DFT results

β-Si₃N₄ (space group No. 176), defect pair of a missing N atom and Ti at the Si position, -2 charge state, spin-1/2, at the N site with 3 Si neighbors at an average distance of 1.74 Å, near-Cs symmetry
functional: r2SCAN on HSE06 geometries
net spin on all the N atoms: 0.10 electrons
net spin on all the Si atoms: 0.11 electrons
net spin on all the Ti atoms: 0.78 electrons